Compound, Symmetry, Case, Functional, Remark, "Free-to-bound emission peak (radiative hole capture, initial q = 0) [eV]"
ordered Hf₀.₅Zr₀.₅O₂, P2₁, "Ta(Hf), alloy with an ordered atomic arrangement", r²SCAN with HSE06 band edges, such peaks were too low in GaN; this method missed its lab check on levels, 3.83